Simulation summary

When Mg substituting for Hf next to H at an interstitial site in HfZrO4 [#7] (spin magnetic moments of 1 and 0 μB in charge states 0 and -1, respectively, metastable in charge state 0) is calculated with HSE06 (remark: one charge is never the lowest (negative U); such energies were too low in their lab check), the vertical emission energy for radiative capture of an electron by the defect in charge state 0 is 3.09 eV.

We ran optB86b-vdW on r²SCAN geometries on Cr substituting for Co in CoSi2 [#225] (remark: not checked against measurements) and found that its heat of solution of chromium (references: bulk Cr and bulk Co) is 2.46 eV.